Simulation summary

At the HSE06 hybrid DFT level, manganese gallium selenide in I-4, No. 82 ((001) in-plane biaxial strain of -3.6%, no out-of-plane cell relaxation) shows a magnetic moment of 0.71 μB/atom.

At the DFT (PBEsol) level, MgZn3Zr4Rh4 in I4mm (-2.4% uniaxial strain along [001], other dimensions held) shows a lowest optical phonon at the zone centre (negative if imaginary) of 53.91 cm⁻¹.

At the r²SCAN+D3(BJ) level, ordered In0.5Al0.5Cl3 in C2, No. 5 (biaxial ε∥ = +0.5%, (001) plane) (remark: without LO-TO splitting) shows a highest zone-center phonon of 371 cm-1.

According to rMGGAC, ZrAuAg2 in Pmm2 has a density of states within about 0.2 eV of the Fermi level of 0.603 states/eV per atom and a mean Fermi velocity of 4.619 10⁵ m/s.

At the MACE-MPA-0 (machine-learned potential) level, CoAlSi in P21/m, No. 11 (3 GPa) shows a volume of 13.4 Å³/atom.

At the HSE06 hybrid DFT level, Hf2Ta2CN2 in Imm2, No. 44 (remark: without LO-TO splitting) shows a highest zone-center phonon of 652 cm-1.

At the AM05 level, Sr2Ca in R-3m, No. 166 shows a formation energy of 0.02 eV/atom.

According to HSE12, CrRh in P4/mmm, No. 123 has a volume of 12.3 Å³/atom.

According to rev-vdW-DF2, W2NiSi in P4/mmm, No. 123 has a calculated band gap of 0.00 eV.

According to EV93, Hf2CrMn2Fe in C2/m, No. 12 (remark: doubtful) has a density of states within about 0.2 eV of the Fermi level of 0.736 states/eV per atom, a spin polarisation near the Fermi level of 15.52 % and a largest spin moment on one atom of 2.157 μB.

According to r2SCAN meta-GGA, Ag2ZnSiS4 in Pmn21, No. 31 has a lowest optical phonon at the zone centre (negative if imaginary) of 34.90 cm⁻¹, a mean electronic relative permittivity of 5.812 and a long-wavelength refractive index (mean over directions) of 2.411.

At the HSE06 hybrid DFT level, ordered Rb2S0.5Te0.5 in R-3m, No. 166 shows a calculated smallest direct gap of 2.672 eV.

According to DFT (PBEsol), ZnSeF in C2, No. 5 (remark: without LO-TO splitting) has a highest zone-center phonon of 493 cm-1.

According to HSE06+D3(BJ), Bi2Sb2S3Te3 in R-3m has a volume of 27.4 Å³/atom.

According to Stillinger-Weber (force field), Hg3Zn3S4Te2 in Cm, No. 8 has a shear modulus (Hill average) of 26.89 GPa, a Young's modulus (Hill average) of 71.80 GPa, a highest zone-centre vibration of the computed cell of 417.6 cm⁻¹, a Poisson's ratio (Hill average) of 0.335, a longitudinal speed of sound in a polycrystal of 4.088 km/s and a transverse speed of sound in a polycrystal of 2.035 km/s.

At the DFT (PBEsol) level, Cd6Se3Te2S in P31m, No. 157 shows an electron effective mass of 0.06 m_e.